{"compound": "InBiO2 (indium bismuth oxide)", "space_group": "R-3m", "system": "Cd substitutional on In (Cd(In)), on 1 of 7 sublattice sites", "method": "DFT (LDA)", "remark": "doubtful", "substitution energy [eV]": 1.28}
{"compound": "U2Co2In", "space_group": "P4/mbm", "system": "La substituting for U, 1 in 12", "method": "DFT-HSE06", "remark": "doubtful: it includes the strain energy of another functional's geometry", "substitution energy [eV]": -0.71}
{"compound": "rutile-type RuO2", "system": "C substitutional on O (C(O)), on 1 of 16 sublattice sites", "method": "SevenNet-l3i5 (machine-learned potential)", "substitution energy [eV]": 3.53}
{"compound": "intermetallic HfPtGa", "space_group": "P-62c", "system": "Ta substitutional on Hf (Ta(Hf)), on 1 of 12 sublattice sites", "method": "r²SCAN+D3(BJ)-ATM", "substitution energy [eV]": 1.43}
{"compound": "V5Se4 (vanadium selenide)", "space_group": "I4/m", "system": "Zr substitutional on vanadium (Zr(V)) (12-fold site), on 1 of 15 sublattice sites", "method": "DFT-PBEsol", "substitution energy [eV]": 0.25}
{"compound": "ZnIn3AsTe4", "space_group": "P1", "system": "Al substituting for Zn, 1 in 4", "method": "DFT-HSE06", "remark": "doubtful: it includes the strain energy of another functional's geometry", "substitution energy [eV]": 0.66}
{"compound": "benitoite-type BaSi4O9", "system": "Br substitutional on O (Br(O)) (2-fold site), on 1 of 18 sublattice sites", "method": "optB86b-vdW", "remark": "doubtful: it includes the strain energy of another functional's geometry", "substitution energy [eV]": 6.99}
{"compound": "intermetallic Au4Ag3Bi", "space_group": "Pmma", "system": "Li substitutional on Au (Li(Au)) (site 1 of 2), on 1 of 16 sublattice sites", "method": "DFT-PBEsol", "substitution energy [eV]": -0.81}
{"compound": "BaRh4O8 (barium rhodium oxide)", "space_group": "R-3m", "system": "Se substitutional on O (Se(O)) (site 1 of 2), on 1 of 16 sublattice sites", "method": "DFT-PBEsol", "substitution energy [eV]": 1.28}
{"compound": "Na3TaS4 (sodium tantalum sulfide)", "space_group": "I-42m", "system": "Ru substitutional on Ta (Ru(Ta)), on 1 of 5 sublattice sites", "method": "DFT-r2SCAN", "substitution energy [eV]": 4.62}
{"compound": "Sc3As2Te", "space_group": "P6_3/mmc", "system": "Se substitutional on Te (Se(Te)), on 1 of 8 sublattice sites", "method": "PET-OMat-S (machine-learned potential)", "substitution energy [eV]": -0.67}
{"compound": "Co2CuSi2", "space_group": "P4/mbm", "system": "Au substituting for Co, 1 in 12", "method": "MACE-MPA-0 (machine-learned potential)", "substitution energy [eV]": 2.29}
{"compound": "C11b Ti2Pd", "system": "Sr substitutional on Ti (Sr(Ti)), on 1 of 18 sublattice sites", "method": "DFT-r2SCAN", "substitution energy [eV]": 3.29}
{"compound": "NbRu2Al", "space_group": "Fm-3m", "system": "As substituting for Al, 1 in 8", "method": "DFT-PBEsol", "substitution energy [eV]": 1.94}
{"compound": "intermetallic Mg2ScPd2", "space_group": "P-3m1", "system": "Ag substitutional on Mg (Ag(Mg)), on 1 of 12 sublattice sites", "method": "TM", "remark": "doubtful: it includes the strain energy of another functional's geometry", "substitution energy [eV]": 0.49}
{"compound": "Hf4Bi2SbP", "space_group": "P-3m1", "system": "As substitutional on Sb (As(Sb)), on 1 of 4 sublattice sites", "method": "SOGGA", "remark": "doubtful: it includes the strain energy of another functional's geometry", "substitution energy [eV]": -1.60}